Calculated properties

HISS run on trigonal HfPdNiAl (10-10) surface [No. 164], 10.8 Å film finished: calculated electronic band gap = 0.0 eV
DFT (PBEsol) run on tetragonal Nb₆MoCr (100) surface [No. 139], 4.5 Å film finished: calculated electronic band gap = 0.0 eV